{"formula": "Ca3V2O8", "sg": "C2/c", "xc": "r2SCAN", "modulus of rigidity [GPa]": 43, "Young's modulus [GPa]": 112}
{"formula": "AuSn3Se2", "sg": "I4/mmm", "xc": "r2SCAN", "modulus of rigidity [GPa]": 26, "Young's modulus [GPa]": 67}
{"formula": "Sc3MgAg4", "sg": "R-3m", "xc": "r2SCAN", "modulus of rigidity [GPa]": 37, "Young's modulus [GPa]": 97}
{"formula": "Sc2HfSe4", "sg": "Cmmm", "xc": "PBEsol", "modulus of rigidity [GPa]": 46, "Young's modulus [GPa]": 113}